| Crystal | Symmetry | Case | Method | Result |
|---|---|---|---|---|
| rhombohedral N2TiZr | R-3m | (10-10) surface, slab thickness = 5.3 Å | RPBE | work function Φ 3.14 eV |
| monoclinic FeRu | C2/m | - | vdW-DF-cx | density of states within about 0.4 eV of the Fermi energy 1.117 states/eV per atom; direction-averaged Drude plasma frequency 7.146 eV; directionally averaged resistivity–mean free path product 4.723 10⁻¹⁶ Ω m² |